Within vdW-DF-cx, MgGeP2 (space group Pna21) is found to have a ΔEf of -0.27 eV/atom.
Within LAK, SnPt4Ti4Si3 (space group P-43m) (remark: doubtful: it includes the strain energy of another functional's geometry) is found to have a ΔEf of -0.95 eV/atom.
Zn4Pt2InAl (space group P-6m2) was studied in PET-OMAD-S (machine-learned potential), where its ΔEf equals -0.37 eV/atom.
Within LDA, SnV2 (space group I4/mmm) is found to have a ΔEf of -0.09 eV/atom.
Within HSE06, Ba2CuPdGe6 (space group Amm2) is found to have a ΔEf of -0.49 eV/atom.
Within PBEsol, MgPdNiIn (space group F-43m) is found to have a ΔEf of -0.41 eV/atom.
Within rev-vdW-DF2, BaB2HfO6 (space group R-3) (remark: doubtful: it includes the strain energy of another functional's geometry) is found to have a ΔEf of -3.18 eV/atom.
Within r²SCAN, CdBaO2 (space group R-3m) is found to have a ΔEf of -1.92 eV/atom.
Nb2Se3 (space group P21/m) was studied in LDA, where its ΔEf equals -0.95 eV/atom.
Within WC, V6In2N (space group Fm-3m) is found to have a ΔEf of -0.26 eV/atom.
Al4Cu2NiCoPt2 (space group Cm) was studied in WC (remark: doubtful: it includes the strain energy of another functional's geometry), where its ΔEf equals -0.46 eV/atom.
Within HSE06, CuLiSc2O4 (space group R-3m) (superlattice with 1/1 periodicity) is found to have a ΔEf of -2.80 eV/atom.